| compound | space group | method | result |
|---|---|---|---|
| Y4As3Se | I4/mmm | DFT (r2SCAN) | states at the Fermi level per eV per atom of its element (Y 4d) 0.34; states at the Fermi level per eV per atom of its element (As 4s) 0.002; states at the Fermi level per eV per atom of its element (As 4p) 0.066; states at the Fermi level per eV per atom of its element (Se 4p) 0.043 |
| Ba2Pd2Cu | Immm | DFT (r2SCAN) | permittivity at 633 nm (ε1) -0.20; permittivity at 633 nm (ε2) 11 |